Simulation summary

Q: What does PBE0-D3(BJ)/SMD//B3LYP-D4 with 12 explicit outer waters give for the aqueous equilibrium [Ge(OH)5]⁻ + C7H6O3 ⇌ [Ge(C7H4O3)(OH)3]⁻ + 2 H2O (ligand, in any protonation state: salicylate) (remark: not checked against measurements, and ωB97M-V/SMD's mean absolute error on binding constants is 2.5 log units)?
A: The decimal logarithm of the equilibrium constant K at 25 °C is 7.4.

Task: estimate the PBEsol ΔSCF on r2SCAN+rVV10 geometries result for a surface Hf atom (bonded to 4 O and 2 F, and to Cl of the adsorbate; 1.0 Å below the adsorbate-free surface's top heavy atom) beside intact adsorbed BCl3 on fluorinated m-HfO2(001) with 7.6 bridging F/nm² (coverage 0.95 per nm²) (remark: its lab check passed, but had no case like this; one of several forms of this termination; the surface is metastable, as it has a lower form; partly dissociated, with a bond stretched by over 18%; its calibration, in a metal, may not carry over; less sure for a transition metal in a compound).
Answer: EB(Hf 4f7/2) (adsorbate-free surface E_vac = 0, calibrated to one experimental line) 22.61 eV